Simulation summary

r2SCAN gives the (11-20) surface of GdZnPO (R-3m) (9.7 Å film) an E_vac − E_VBM of 4.1 eV.
r2SCAN gives Co2CuNi2 (P-3m1) a net spin moment of 1.0 Bohr magnetons per atom.
OFR2 predicts that Ga2InN5Sc2 (R-3m) has a theoretical maximum bandgap in the neighbourhood of the Fermi energy of 1.097 eV and a theoretical energy separation between the highest filled and lowest empty states of 1.097 eV.
MACE-MPA-0 (machine-learned potential) predicts that the (110) surface of Sr4ZnIn3 (P4/mmm) (11.1 Å film) has a surface energy γ of 0.4 J m-2.
PBEsol gives ScAg2Zn (Cmcm) a theoretical bandgap of 0.0 eV.
rev-vdW-DF2 predicts that a neutral selenium vacancy (VSe) (site 1 of 4) in GeKLaSe4 (P21) (28-atom supercell, elemental reference states) (remark: doubtful: it includes the strain energy of another functional's geometry) has a formation energy of 1.6 eV.
r2SCAN gives Au3Pd5 (Cmmm) a D(E) averaged from about 0.4 eV below to about 0.4 eV above E_F of 1.094 states/eV per atom, a G_Hill of 41.83 GPa, a Young's modulus E in the Hill approximation of 116.2 GPa, a Voigt-Reuss-Hill Poisson ratio ν_VRH of 0.388, a longitudinal wave speed c_L in a polycrystal of 3.948 km/s and a transverse elastic wave velocity in the polycrystal of 1.687 km/s.
PBEsol predicts that Ag2AlF5 (Immm) has a Debye temperature from elastic constants of 280.2 K.
LAK predicts that dirubidium rhodizonate (RbC3O3) (C2/m) has a threshold energy for strong absorption (10 per micrometer) of 1.270 eV, a R at 589 nm of 47.78 %, an index of refraction n for 589 nm light of 0.875, an extinction coefficient κ (λ = 589 nm) of 1.786, an index of refraction n for 193 nm light of 1.284 and an extinction coefficient κ (λ = 193 nm) of 0.033.
r2SCAN gives HfP6Y5 (C2/m) a D(E) averaged from about 0.4 eV below to about 0.4 eV above E_F of 0.160 states/eV per atom.
HSE06 gives the (11-20) BaNiSn2 surface (R-3m) (t_film = 4.3 Å) a theoretical bandgap of 0.0 eV.
PET-OMat-S (machine-learned potential) predicts that the (110) surface of MnCo3Al4 (P4/mmm) (8.0 Å film) has a surface energy γ of 2.0 J m-2.
vdW-DF3-opt2 gives Y5Sc4Rh4 (I4/m) a D(E) averaged from about 0.4 eV below to about 0.4 eV above E_F of 1.072 states/eV per atom.
r2SCAN+SOC gives Ge4Si5Sn3 (Cm) a D(E) averaged from about 0.4 eV below to about 0.4 eV above E_F of 0.084 states/eV per atom.
HSE06 predicts that the (101) Nb4NiP surface (P4/mcc) (t_film = 3.8 Å) has a work function of 3.9 eV.
r2SCAN predicts that the (010) surface of Pt6AuCu5 (Immm) (10.9 Å film) has a surface energy γ of 2.1 J m-2.